Calculated properties

At the r²SCAN-D4//PBE0-D3(BJ) level, the gas-phase reaction SnH → Sn + H (remark: spin-orbit coupling is treated only roughly) shows a bond dissociation enthalpy (BDE) at 298 K of 235.2 kJ mol⁻¹. According to HSE06-D3(BJ)//r²SCAN+rVV10, the reaction Si3H8(g) + H* → Si2H5* + SiH4(g) (exchange with a surface group; the molecule's Si atom gives one of its own H atoms to the leaving group, and takes the surface's) at a surface Si atom that is rebonded to a step on H-passivated Si(001)-(2×1) with rebonded SB step edges (surface supercell of 4.73 nm²) (remark: not checked against measurements) has a reactant adsorption energy (negative if bound) of -0.63 eV, a net reaction energy including product desorption, from separated reactants to separated products of -0.54 eV, a reaction energy ΔE, separated reactants → adsorbed products (before desorption) of -0.89 eV and an energy cost of desorbing the gaseous product from the surface of 0.34 eV. According to ωB97X-D3(BJ), gaseous ZrCp2Cl2⁺ (doublet, cation of: dichlorobis(cyclopentadienyl)zirconium) has a highest Hirshfeld spin population on one cyclopentadienyl ligand of 0.58 and a spin population (Hirshfeld) of each chlorine atom of 0.04. According to PBEsol, one adsorbed Rh atom on an Ta(110) substrate (unreacted with the surface) (remark: the same calculation in r2SCAN+rVV10 missed its lab check) has an Eb = E_slab + E_atom − E_slab+atom of 7.41 eV.